With G0W0@ωB97X-D3(BJ)//ωB97X-D3(BJ), we obtain for gaseous HCN (name: hydrogen cyanide) (remark: not checked against measurements) a binding energy of occupied level 3 (counted from the highest, with levels of like energy grouped) of 20.7 eV and a binding energy of occupied level 4 (counted from the highest, with levels of like energy grouped) of 29.1 eV. Calculations on a C atom (in a molecule with no bond to the surface; bonded to H, 2 C and Hf; one of 10 alike) of intact adsorbed HfCp2Cl2 on α-cristobalite SiO2(101) with 4.9 single silanols per nm² (coverage 0.61 per nm²) with HSE06 ΔSCF on r2SCAN+rVV10 geometries (remark: its lab check passed, but had no case like this) yield a core-level C 1s binding energy (from the vacuum level of the adsorbate-free surface, calibrated to one measured line) of 290.58 eV.